- tetragonal Na₂MnSiSe₄ in P4̄: PET-OMat-S (machine-learned potential) ΔHf -0.75 eV per atom
- orthorhombic Cd₃Zn₂Se₂Te₃ in Imm2: PET-OMat-S (machine-learned potential) ΔHf -0.52 eV per atom
- trigonal B₄P₂BiSb in P3m1: PBEsol ΔHf 0.27 eV per atom
- CaNi2Sb2 in I4/mmm: HSE06 (remark: doubtful: it includes the strain energy of another functional's geometry) ΔHf -0.57 eV per atom